{"formula": "HF* + * → F* + H* on Mo(321), with * a surface site", "xc": "r2SCAN+rVV10//rev-vdW-DF2", "remark": "not checked against measurements", "reaction energy (each species adsorbed separately) [eV]": -2.36}